DFT results

Task: estimate the LAK on r²SCAN geometries result for a Zn atom (bonded to 4 O at 1.91 to 2.00 Å) in InGaZnO4 quenched into the amorphous state at 3 K ps⁻¹ (defect-free, quenched sample 6) (remark: such values missed their lab check; a learned potential made the glass).
Answer: ⁶⁷Zn quadrupolar coupling constant C_Q -16.7 MHz

Task: estimate the LAK on r²SCAN geometries result for a Zn atom (bonded to 4 O at 1.93 to 2.07 Å) in amorphous Ga-Zn-O with Ga:Zn = 1:2 (defect-free, quenched sample 7) (remark: such values missed their lab check; a learned potential made the glass).
Answer: ⁶⁷Zn quadrupolar coupling constant C_Q 15.7 MHz

Q: What does LAK on r²SCAN geometries give for a Zn atom (bonded to 4 O; to 5 O without the defect; 3.76 Å from the defect) at interstitial H (charge -1; as H on metal; nearest metals Zn at 1.6 Å, Zn at 1.7 Å, Zn at 2.8 Å, Zn at 2.8 Å and Ga at 3.0 Å) in amorphous In-Ga-Zn oxide (In:Ga:Zn = 2:1:3) (remark: such values missed their lab check; a learned potential made the glass; usually not the lowest form at this charge)?
A: The ⁶⁷Zn quadrupolar coupling constant C_Q is -33.3 MHz.

Task: estimate the LAK on r²SCAN geometries result for a Zn atom (bonded to 4 O; 3.43 Å from the defect) at an O vacancy (charge 0; the missing O was bonded to 3 Ga; nearest metals Ga at 1.6 Å, Ga at 1.7 Å, Zn at 3.4 Å, Zn at 3.4 Å and Ga at 3.5 Å) in amorphous Ga-Zn-O with Ga:Zn = 2:1 (remark: such values missed their lab check; a learned potential made the glass; includes a lasting rearrangement of the glass).
Answer: ⁶⁷Zn quadrupolar coupling constant C_Q -15.0 MHz

Q: What does r²SCAN give for a Zn atom (bonded to 4 O; 3.70 Å from the defect) (the lower in coupling of 2 such) at an O vacancy with one H 2.3 Å away (charge -1; as H on metal; the missing O was bonded to 1 In and 4 Zn; the metals nearest to the vacant site are Zn at 1.5 Å, Zn at 1.7 Å, Zn at 2.0 Å, Zn at 2.4 Å and In at 2.4 Å) in amorphous In-Zn oxide (In:Zn = 1:5) (remark: such values missed their lab check; a learned potential made the glass; it may ionize in a larger cell; metals trap two of the electrons, and in HSE06 such forms are almost never as stable as charge +1)?
A: The ⁶⁷Zn quadrupolar coupling constant C_Q is -22.1 MHz and the quadrupolar asymmetry is 0.15.

Q: What does LAK on r²SCAN geometries give for a Zn atom (bonded to 4 O; 3.02 Å from the defect) at an O vacancy holding two H (charge +2; as one H on metal and a hydroxyl; the missing O was bonded to 4 Zn; nearest metals Zn at 1.9 Å, Zn at 2.0 Å, Zn at 2.4 Å, Zn at 2.7 Å and Zn at 3.5 Å) in amorphous Ga-Zn-O with Ga:Zn = 1:5 (remark: such values missed their lab check; a learned potential made the glass)?
A: The ⁶⁷Zn quadrupolar coupling constant C_Q is 17.8 MHz.

Task: estimate the r²SCAN result for a Zn atom (bonded to 5 O; to 4 O without the defect; 2.63 Å from the defect) at an O vacancy holding two H (charge 0; as two H on metals; the missing O was bonded to 2 In and 2 Zn; nearest metals Zn at 1.9 Å, In at 2.4 Å, Zn at 2.6 Å, In at 2.8 Å and Zn at 3.0 Å) in amorphous In-Zn-O with In:Zn = 1:2 (remark: such values missed their lab check; a learned potential made the glass).
Answer: ⁶⁷Zn quadrupolar coupling constant C_Q -24.8 MHz and quadrupolar asymmetry 0.87

Q: What does r²SCAN give for a Zn atom (bonded to 4 O; to 3 O without the defect; 2.46 Å from the defect) at interstitial H (charge -1; as a hydroxyl; nearest metals Zn at 2.3 Å, Zn at 2.4 Å, Zn at 2.5 Å, In at 2.9 Å and Zn at 2.9 Å) in In-Ga-Zn oxide (amorphous, 5:1:6 metal atomic ratio) (remark: such values missed their lab check; a learned potential made the glass; it may ionize in a larger cell; metals trap two of the electrons, and in HSE06 such forms are almost never as stable as charge +1; includes a lasting rearrangement of the glass)?
A: The ⁶⁷Zn quadrupolar coupling constant C_Q is 32.3 MHz and the quadrupolar asymmetry is 0.47.

Task: estimate the r²SCAN result for a Zn atom (bonded to 4 O; 2.82 Å from the defect) at an O vacancy holding two H (charge 0; as two H on metals; the missing O was bonded to 2 Ga and 1 Zn; nearest metals Zn at 1.7 Å, Ga at 1.9 Å, Ga at 2.1 Å, Ga at 3.1 Å and Zn at 3.3 Å) in In-Ga-Zn oxide (amorphous, 1:2:1 metal atomic ratio) (remark: such values missed their lab check; a learned potential made the glass).
Answer: ⁶⁷Zn quadrupolar coupling constant C_Q 18.7 MHz and quadrupolar asymmetry 0.89

Q: What does LAK on r²SCAN geometries give for a Zn atom (bonded to 4 O; 3.75 Å from the defect) at an O vacancy (charge +2; the missing O was bonded to 4 Zn; nearest metals Zn at 1.5 Å, Zn at 1.9 Å, Zn at 2.8 Å, Zn at 2.9 Å and Zn at 3.0 Å) in amorphous In-Zn-O with In:Zn = 1:3 (remark: such values missed their lab check; a learned potential made the glass; includes a lasting rearrangement of the glass)?
A: The ⁶⁷Zn quadrupolar coupling constant C_Q is -14.1 MHz.

Q: What does LAK on r²SCAN geometries give for a Zn atom (bonded to 3 O; to 4 O without the defect; 1.65 Å from the defect) at an O vacancy (charge 0; the missing O was bonded to 1 In and 3 Zn; nearest metals Zn at 1.5 Å, Zn at 1.6 Å, Zn at 1.6 Å, In at 2.4 Å and Zn at 3.6 Å) in In-Ga-Zn oxide (amorphous, 1:1:4 metal atomic ratio) (remark: such values missed their lab check; a learned potential made the glass)?
A: The ⁶⁷Zn quadrupolar coupling constant C_Q is -22.8 MHz.

Q: What does LAK on r²SCAN geometries give for a Zn atom (with a share of the trapped electrons; neighbours O at 1.97, 2.11 and 2.30 Å; nearest metal Ga at 2.44 Å; 2.33 Å from the defect) at interstitial H (charge -1; as a hydroxyl; nearest metals Zn at 2.2 Å, Zn at 2.3 Å, Ga at 2.4 Å, Ga at 2.5 Å and Zn at 2.6 Å) in amorphous Ga-Zn oxide (Ga:Zn = 1:1) (remark: such values missed their lab check; a learned potential made the glass; metals trap two of the electrons; includes a lasting rearrangement of the glass)?
A: The ⁶⁷Zn quadrupolar coupling constant C_Q is -29.2 MHz and the quadrupolar asymmetry is 0.49.

Q: What does r²SCAN give for a Zn atom (bonded to 4 O; 3.16 Å from the defect) at an O vacancy holding two H (charge 0; as two H on metals; the missing O was bonded to 4 Zn; nearest metals Zn at 1.8 Å, Zn at 2.1 Å, Zn at 2.4 Å, Zn at 2.8 Å and Ga at 3.4 Å) in In-Ga-Zn oxide (amorphous, 1:3:6 metal atomic ratio) (remark: such values missed their lab check; a learned potential made the glass)?
A: The ⁶⁷Zn quadrupolar coupling constant C_Q is 31.1 MHz and the quadrupolar asymmetry is 0.75.